DFT results

The W-vacancy pair (W_Hf–V_O) in hafnium zirconate (HfZrO4) [Pc] (polar orthorhombic phase, Hf and Zr in alternate (001) planes, charge +1, spin 1/2, on the O site with 2 Hf and 2 Zr at a mean 2.19 Å, about C1 symmetry, nucleus: Zr with 7 O at 2.02 to 2.27 Å, 3.44 Å from the atom with the most spin) was studied in r2SCAN on HSE06 geometries (remark: hardly checked against measurements for such a metal; the isotropic part is numerically unsure by about 3 MHz; the isotropic part lacks core polarization; in a test radical the isotropic part was over 25% off the all-electron value), where its a_iso(⁹¹Zr) equals -5.42 MHz.
Within HSE06, the Ca-F pair (Ca_Zr–F_O) in m-zirconium(IV) oxide (charge 0, spin 1/2, on the O site with 3 Zr at a mean 2.09 Å, about C1 symmetry, nucleus: Zr with 7 O at 2.05 to 2.27 Å, 3.24 Å from the atom with the most spin) (remark: this charge is never the stable one; the isotropic part is numerically unsure by about 3 MHz; the isotropic part lacks core polarization) is found to have an a_iso(⁹¹Zr) of 3.58 MHz.